Relaxed structures from a DFT study of Sc(CH3C(O)CHC(CH2)O)(acac) adsorbed on Sc/Si-terminated ScSi(010) (axes c < a < b)

They can include metastable forms and reference structures, such as a clean host or a free molecule. Learned potentials proposed many of the starting structures, and made any amorphous part.

A slab (C10H13O4Sc45Si44), relaxed in rev-vdW-DF2 with the first 44 atoms held:
116
Lattice="13.552 0 0 -4.034 11.804 0 0 0 25" pbc="T T F"
Sc 0.741 0.536 6
Sc 8.998 1.61 6
Sc 3.703 2.683 6
Sc 11.96 3.756 6
Sc 6.666 4.829 6
Sc 1.371 5.902 6
Sc 9.628 6.975 6
Sc 4.334 8.048 6
Sc -0.961 9.121 6
Sc 7.296 10.194 6
Sc 2.001 11.267 6
Si 3.388 0 6.562
Si 11.645 1.073 6.562
Si 6.35 2.146 6.562
Si 1.056 3.219 6.562
Si 9.313 4.292 6.562
Si 4.018 5.365 6.562
Si -1.276 6.439 6.562
Si 6.981 7.512 6.562
Si 1.686 8.585 6.562
Si 9.943 9.658 6.562
Si 4.649 10.731 6.562
Si 10.164 0 8.182
Si 4.869 1.073 8.182
Si -0.425 2.146 8.182
Si 7.832 3.219 8.182
Si 2.537 4.292 8.182
Si 10.794 5.365 8.182
Si 5.5 6.439 8.182
Si 0.205 7.512 8.182
Si 8.462 8.585 8.182
Si 3.167 9.658 8.182
Si -2.127 10.731 8.182
Sc 7.517 0.536 8.744
Sc 2.222 1.61 8.744
Sc 10.479 2.683 8.744
Sc 5.184 3.756 8.744
Sc -0.11 4.829 8.744
Sc 8.147 5.902 8.744
Sc 2.852 6.975 8.744
Sc -2.442 8.048 8.744
Sc 5.815 9.121 8.744
Sc 0.52 10.194 8.744
Sc 8.777 11.267 8.744
Sc 4.886 1.069 10.935
Sc -0.443 2.145 10.934
Sc 7.84 3.218 10.949
Sc 2.531 4.299 10.932
Sc 10.793 5.364 10.934
Sc 5.503 6.452 10.944
Sc 0.208 7.511 10.936
Sc 8.459 8.586 10.943
Sc 3.172 9.659 10.944
Sc -2.129 10.712 10.92
Sc 10.165 0.006 10.96
Si 2.209 1.592 11.444
Si 7.524 0.545 11.529
Si 10.474 2.677 11.517
Si 5.197 3.771 11.5
Si -0.111 4.832 11.485
Si 8.142 5.901 11.491
Si 2.856 6.967 11.52
Si -2.442 8.046 11.496
Si 5.816 9.128 11.508
Si 0.526 10.197 11.501
Si 8.771 11.268 11.488
Si 0.757 0.508 13.047
Si 3.671 2.666 13.002
Si 11.951 3.784 13.116
Si 6.675 4.845 13.137
Si 9.01 1.613 13.202
Si 1.359 5.889 13.153
Si 9.626 6.982 13.164
Si 4.335 8.033 13.177
Si -0.957 9.121 13.155
Si 7.308 10.212 13.184
Si 2.009 11.261 13.155
Sc 9.309 4.306 13.579
Sc -1.278 6.444 13.563
Sc 6.985 7.517 13.583
Sc 1.685 8.579 13.57
Sc 9.953 9.668 13.573
Sc 4.652 10.719 13.586
Sc 3.395 0.004 13.671
Sc 11.729 1.108 13.716
Sc 1.03 3.179 13.667
Sc 6.288 2.163 13.759
Sc 3.995 5.303 13.757
O 5.72 2.415 15.684
O 1.345 2.571 15.716
Sc 3.539 2.596 15.726
O 4 4.726 15.693
O 3.229 0.467 15.752
H 12.277 2.832 15.96
C 12.669 1.824 16.108
C 0.491 1.626 16.163
H -0.947 9.7 16.41
C -1.744 11.686 16.518
H 12.029 1.101 16.623
C 1.033 0.392 16.7
C 5.468 2.417 17.018
C 3.933 4.476 17.028
C -1.296 10.414 17.176
H 5.875 0.333 17.332
H -3.692 11.596 17.294
H 2.05 5.455 17.366
C 4.711 3.451 17.619
C 6.109 1.307 17.793
H 7.209 1.413 17.78
C 3.057 5.403 17.814
H 3.468 6.429 17.802
H -2.098 9.95 17.766
H -0.439 10.624 17.837
H 4.535 3.315 18.689
H 5.777 1.296 18.84
H 2.962 5.082 18.86

A slab (C10H13O4Sc45Si44), relaxed in rev-vdW-DF2 with the first 44 atoms held:
116
Lattice="13.552 0 0 -4.034 11.804 0 0 0 25" pbc="T T F"
Sc 0.741 0.536 6
Sc 8.998 1.61 6
Sc 3.703 2.683 6
Sc 11.96 3.756 6
Sc 6.666 4.829 6
Sc 1.371 5.902 6
Sc 9.628 6.975 6
Sc 4.334 8.048 6
Sc -0.961 9.121 6
Sc 7.296 10.194 6
Sc 2.001 11.267 6
Si 3.388 0 6.562
Si 11.645 1.073 6.562
Si 6.35 2.146 6.562
Si 1.056 3.219 6.562
Si 9.313 4.292 6.562
Si 4.018 5.365 6.562
Si -1.276 6.439 6.562
Si 6.981 7.512 6.562
Si 1.686 8.585 6.562
Si 9.943 9.658 6.562
Si 4.649 10.731 6.562
Si 10.164 0 8.182
Si 4.869 1.073 8.182
Si -0.425 2.146 8.182
Si 7.832 3.219 8.182
Si 2.537 4.292 8.182
Si 10.794 5.365 8.182
Si 5.5 6.439 8.182
Si 0.205 7.512 8.182
Si 8.462 8.585 8.182
Si 3.167 9.658 8.182
Si -2.127 10.731 8.182
Sc 7.517 0.536 8.744
Sc 2.222 1.61 8.744
Sc 10.479 2.683 8.744
Sc 5.184 3.756 8.744
Sc -0.11 4.829 8.744
Sc 8.147 5.902 8.744
Sc 2.852 6.975 8.744
Sc -2.442 8.048 8.744
Sc 5.815 9.121 8.744
Sc 0.52 10.194 8.744
Sc 8.777 11.267 8.744
Sc 10.187 0 10.922
Sc 4.864 1.075 10.945
Sc -0.413 2.149 10.946
Sc 7.84 3.234 10.934
Sc 2.529 4.289 10.943
Sc 5.492 6.444 10.933
Sc 0.201 7.505 10.938
Sc 8.46 8.586 10.946
Sc 3.167 9.647 10.941
Sc -2.131 10.729 10.941
Sc 10.785 5.36 10.956
Si 7.537 0.543 11.45
Si 2.235 1.601 11.529
Si 10.488 2.69 11.489
Si 5.174 3.752 11.491
Si -0.118 4.832 11.508
Si 8.149 5.906 11.507
Si 2.843 6.981 11.522
Si -2.45 8.039 11.477
Si 5.811 9.123 11.506
Si 0.506 10.182 11.489
Si 8.789 11.27 11.504
Si 9.028 1.591 13.05
Si 2.017 11.281 13.018
Si 6.641 4.85 13.107
Si -0.979 9.104 13.071
Si 0.746 0.538 13.167
Si 3.718 2.672 13.169
Si 11.944 3.764 13.186
Si 1.367 5.913 13.167
Si 9.628 6.962 13.19
Si 4.32 8.051 13.158
Si 7.315 10.192 13.164
Sc 11.645 1.077 13.576
Sc 1.055 3.23 13.576
Sc 4.016 5.36 13.57
Sc -1.267 6.465 13.598
Sc 6.969 7.512 13.568
Sc 9.984 9.66 13.598
Sc 6.416 2.178 13.683
Sc 9.255 4.229 13.707
Sc 4.669 10.738 13.676
Sc 1.628 8.63 13.8
Sc -0.63 11.736 13.808
Sc 2.115 11.381 15.624
O 6.851 1.651 15.736
O 1.746 9.374 15.829
O 4.232 11.019 15.763
O 0.121 11.691 15.83
H 7.405 4.221 15.967
C 8.247 3.541 16.102
C -0.915 10.811 16.135
C 8.02 2.174 16.166
C 0.577 8.742 16.225
H 1.594 0.549 16.319
H 1.445 6.745 16.298
C -0.61 9.453 16.387
H 6.748 10.373 16.375
C 5.096 11.732 16.51
H 9.142 3.935 16.595
C 9.037 1.282 16.688
H -1.45 8.859 16.764
C 0.802 7.41 16.897
C -2.067 11.47 16.86
H -2.91 10.77 16.98
H -0.152 6.891 17.076
C 6.179 10.915 17.151
H 9.83 1.758 17.267
H 6.868 11.532 17.741
H 5.725 10.154 17.806
H 2.276 0 17.87
H 1.3 7.547 17.876

A slab (C10H13O4Sc45Si44), relaxed in rev-vdW-DF2 with the first 44 atoms held:
116
Lattice="13.552 0 0 -4.034 11.804 0 0 0 25" pbc="T T F"
Sc 0.741 0.536 6
Sc 8.998 1.61 6
Sc 3.703 2.683 6
Sc 11.96 3.756 6
Sc 6.666 4.829 6
Sc 1.371 5.902 6
Sc 9.628 6.975 6
Sc 4.334 8.048 6
Sc -0.961 9.121 6
Sc 7.296 10.194 6
Sc 2.001 11.267 6
Si 3.388 0 6.562
Si 11.645 1.073 6.562
Si 6.35 2.146 6.562
Si 1.056 3.219 6.562
Si 9.313 4.292 6.562
Si 4.018 5.365 6.562
Si -1.276 6.439 6.562
Si 6.981 7.512 6.562
Si 1.686 8.585 6.562
Si 9.943 9.658 6.562
Si 4.649 10.731 6.562
Si 10.164 0 8.182
Si 4.869 1.073 8.182
Si -0.425 2.146 8.182
Si 7.832 3.219 8.182
Si 2.537 4.292 8.182
Si 10.794 5.365 8.182
Si 5.5 6.439 8.182
Si 0.205 7.512 8.182
Si 8.462 8.585 8.182
Si 3.167 9.658 8.182
Si -2.127 10.731 8.182
Sc 7.517 0.536 8.744
Sc 2.222 1.61 8.744
Sc 10.479 2.683 8.744
Sc 5.184 3.756 8.744
Sc -0.11 4.829 8.744
Sc 8.147 5.902 8.744
Sc 2.852 6.975 8.744
Sc -2.442 8.048 8.744
Sc 5.815 9.121 8.744
Sc 0.52 10.194 8.744
Sc 8.777 11.267 8.744
Sc 4.853 1.069 10.932
Sc -0.413 2.15 10.934
Sc 7.83 3.221 10.936
Sc 2.545 4.292 10.938
Sc 10.806 5.381 10.934
Sc 5.5 6.436 10.938
Sc 0.207 7.512 10.941
Sc 8.46 8.59 10.938
Sc 3.158 9.643 10.938
Sc -2.136 10.732 10.939
Sc 6.128 11.8 10.94
Si 7.493 0.52 11.491
Si 2.218 1.61 11.492
Si 10.501 2.696 11.489
Si 5.19 3.751 11.506
Si -0.105 4.828 11.486
Si 8.15 5.901 11.504
Si 2.858 6.971 11.501
Si -2.445 8.053 11.497
Si 5.81 9.124 11.515
Si 0.517 10.195 11.488
Si 8.768 11.274 11.512
Si 8.994 1.611 13.008
Si 3.699 2.679 13.149
Si 11.982 3.767 13.133
Si 6.666 4.835 13.136
Si 7.298 10.186 13.147
Si 1.98 11.259 13.141
Si 0.736 0.54 13.162
Si 1.377 5.899 13.168
Si 9.629 6.976 13.163
Si 4.331 8.048 13.166
Si -0.963 9.122 13.165
Sc 1.06 3.221 13.571
Sc 4.029 5.359 13.593
Sc -1.27 6.439 13.568
Sc 6.981 7.51 13.579
Sc 1.682 8.584 13.574
Sc 9.94 9.656 13.573
Sc -0.655 11.802 13.567
Sc 11.618 1.083 13.734
Sc 6.35 2.144 13.704
Sc 9.328 4.285 13.687
Sc 4.642 10.76 13.742
O 11.116 1.086 15.674
Sc 8.987 1.639 15.732
O 6.925 2.212 15.718
O 9.217 3.785 15.711
O 4.785 11.254 15.681
H 4.45 2.322 16.574
C 6.431 3.104 16.634
H 9.706 6.224 16.668
C 8.612 4.391 16.765
C 10.89 1.18 17.009
C 5.126 3.064 16.998
C 4.772 11.505 17.015
C 7.361 4.074 17.199
H 11.98 3.009 17.297
H 2.668 11.2 17.33
C 9.454 5.448 17.413
C 9.85 0.441 17.618
H 4.735 3.767 17.732
H 3.684 9.802 17.744
H 12.864 1.547 17.778
C 11.865 2.021 17.773
H 10.406 5.014 17.761
C 3.632 10.906 17.778
H 6.981 4.644 18.048
H 8.943 5.919 18.262
H 9.716 0.633 18.685
H 11.549 2.164 18.816
H 3.64 11.22 18.83

A slab (C10H13O4Sc45Si44), relaxed in rev-vdW-DF2 with the first 44 atoms held:
116
Lattice="13.552 0 0 -4.034 11.804 0 0 0 25" pbc="T T F"
Sc 0.741 0.536 6
Sc 8.998 1.61 6
Sc 3.703 2.683 6
Sc 11.96 3.756 6
Sc 6.666 4.829 6
Sc 1.371 5.902 6
Sc 9.628 6.975 6
Sc 4.334 8.048 6
Sc -0.961 9.121 6
Sc 7.296 10.194 6
Sc 2.001 11.267 6
Si 3.388 0 6.562
Si 11.645 1.073 6.562
Si 6.35 2.146 6.562
Si 1.056 3.219 6.562
Si 9.313 4.292 6.562
Si 4.018 5.365 6.562
Si -1.276 6.439 6.562
Si 6.981 7.512 6.562
Si 1.686 8.585 6.562
Si 9.943 9.658 6.562
Si 4.649 10.731 6.562
Si 10.164 0 8.182
Si 4.869 1.073 8.182
Si -0.425 2.146 8.182
Si 7.832 3.219 8.182
Si 2.537 4.292 8.182
Si 10.794 5.365 8.182
Si 5.5 6.439 8.182
Si 0.205 7.512 8.182
Si 8.462 8.585 8.182
Si 3.167 9.658 8.182
Si -2.127 10.731 8.182
Sc 7.517 0.536 8.744
Sc 2.222 1.61 8.744
Sc 10.479 2.683 8.744
Sc 5.184 3.756 8.744
Sc -0.11 4.829 8.744
Sc 8.147 5.902 8.744
Sc 2.852 6.975 8.744
Sc -2.442 8.048 8.744
Sc 5.815 9.121 8.744
Sc 0.52 10.194 8.744
Sc 8.777 11.267 8.744
Sc 10.166 0.004 10.94
Sc 4.878 1.072 10.939
Sc -0.417 2.161 10.939
Sc 7.833 3.213 10.938
Sc 2.535 4.292 10.941
Sc 10.793 5.368 10.938
Sc 5.487 6.423 10.933
Sc 0.196 7.511 10.938
Sc 8.463 8.583 10.936
Sc 3.155 9.654 10.934
Sc -2.111 10.734 10.932
Si 7.526 0.529 11.512
Si 2.224 1.608 11.488
Si 10.484 2.68 11.515
Si 5.186 3.751 11.497
Si -0.117 4.833 11.502
Si 8.143 5.902 11.504
Si 2.846 6.976 11.485
Si -2.449 8.053 11.506
Si 5.792 9.107 11.488
Si 0.524 10.194 11.492
Si 8.801 11.284 11.491
Si 7.299 10.192 13.008
Si 0.761 0.544 13.142
Si 8.996 1.617 13.147
Si 9.626 6.968 13.135
Si 4.311 8.036 13.132
Si -0.957 9.125 13.148
Si 3.704 2.681 13.165
Si 11.963 3.756 13.166
Si 6.664 4.827 13.162
Si 1.364 5.904 13.168
Si 2.006 11.263 13.162
Sc 3.396 0.002 13.568
Sc 6.354 2.147 13.573
Sc 1.06 3.219 13.574
Sc 9.312 4.294 13.579
Sc 4.012 5.364 13.567
Sc -1.288 6.445 13.594
Sc 1.681 8.583 13.571
Sc 11.652 1.042 13.742
Sc 6.964 7.519 13.684
Sc 9.942 9.658 13.704
Sc 4.675 10.72 13.734
O 11.511 0.547 15.681
O 7.064 8.017 15.71
O 9.365 9.576 15.72
Sc 7.307 10.162 15.732
O 5.178 10.718 15.674
H 6.561 5.573 16.648
C 9.858 8.669 16.622
H -1.706 9.434 16.554
C 7.67 7.397 16.755
C 11.524 0.296 17.015
C -2.385 8.692 16.974
C 5.404 10.624 17.009
C 8.925 7.7 17.183
H 0.077 0.596 17.331
H 4.315 8.795 17.302
C 6.822 6.341 17.398
C 6.446 11.362 17.618
H 12.616 1.997 17.741
H -1.995 7.977 17.697
C 12.666 0.894 17.777
H 5.875 6.779 17.755
C 4.428 9.785 17.774
H 3.429 10.257 17.775
H 9.307 7.119 18.024
H 7.334 5.859 18.24
H 6.579 11.169 18.685
H 12.656 0.581 18.83
H 4.743 9.647 18.818
